{"formula": "Cr4Ga", "sg": "#87", "xc": "DFT-r2SCAN", "reflectance (589 nm) [%]": 61.73, "refractive index n (λ = 589 nm)": 4.647, "refractive index n (λ = 193 nm)": 1.458, "Im(ñ) at 193 nm": 2.026}
{"formula": "ordered IrSn0.5Ge0.5", "sg": "#187", "case": "superlattice with 1/1 periodicity", "xc": "SOGGA", "reflectance (589 nm) [%]": 63.04, "refractive index n (λ = 589 nm)": 2.011, "Im(ñ) at 589 nm": 3.564, "refractive index n (λ = 193 nm)": 1.823, "Im(ñ) at 193 nm": 2.699}